First-principles data

formula; symmetry; system; functional; maximum site-projected spin moment [Bohr magnetons]
VBiCl6; R-3, No. 148; +1% uniaxial strain along [0001]; HSE06; 1.879